First-principles data

SnSrF6 (space group P312) by HSE => lattice constant a 5.549 Å, lattice constant c 5.306 Å, density 3.759 g/cm³, mean distance to the nearest neighbour 2.034 Å, mean distance from Sn to its 6 nearest neighbours 1.976 Å
Al2Ga3In3P8 (space group Pm) by r²SCAN => lattice constant a 6.905 Å, lattice constant b 3.977 Å, lattice constant c 13.21 Å
cubic Y2O3 (space group Ia-3), Nb substituting for Y (site 1 of 2), 1 in 16 by r²SCAN => lattice constant a 10.57 Å, mean distance from the doped site to its 6 nearest neighbours 2.199 Å, change in volume per atom -1.077 %
Co7Rh2Ir5 (space group P3m1), cobalt-site platinum (site 6 of 7), 4.76% Pt by r²SCAN => lattice constant a 2.667 Å, lattice constant c 29.31 Å, mean distance from the doped site to its 12 nearest neighbours 2.633 Å, change in volume per atom 0.822 %
Cu6SnO8 (space group Fm-3m) by r²SCAN => lattice constant a 9.128 Å
MgScPd6 (space group P4/mmm) by r²SCAN => lattice constant a 3.960 Å, lattice constant c 7.887 Å
Ge, substitutional lithium impurity, 1 in 32 by r²SCAN => lattice constant a 5.683 Å, mean distance from the doped site to its 4 nearest neighbours 2.462 Å, change in volume per atom 0.433 %
Ta3TiO6 (space group R-3) by r²SCAN => lattice constant a 7.900 Å, lattice constant c 14.43 Å